Within the study of adsorption in HSE06+D4 (starting from r²SCAN's structures), the (111) surface of MgZrAl2 in P4/mmm is found to have an adsorption energy of Cl by HSE06+D4 of -2.05 eV.

Within the study of adsorption in HSE06+D4 (starting from r²SCAN's structures), monoclinic Ni$_4$GeB(010) in C2/c is found to have an adsorption energy of Cl by HSE06+D4 of -1.33 eV.

Within the study of adsorption in HSE06+D4 (starting from r²SCAN's structures), orthorhombic Al$_5$Pd$_2$Ac(103) in Immm is found to have an adsorption energy of Cl by HSE06+D4 of -2.14 eV.

The (001) surface of MgCuGa in Amm2 was studied in the study of adsorption in HSE06+D4 (starting from r²SCAN's structures) (remark: on one of two sides that nearly tie), where its adsorption energy of Cl by HSE06+D4 equals -1.77 eV.

Within the study of adsorption in HSE06+D4 (starting from r²SCAN's structures), tetragonal PbNiMg$_4$(110) in P4/nbm is found to have an adsorption energy of Cl by HSE06+D4 of -2.20 eV, an adsorption energy of OH by HSE06+D4 of -1.84 eV and an adsorption energy of Cl less that of OH by HSE06+D4 of -0.363 eV.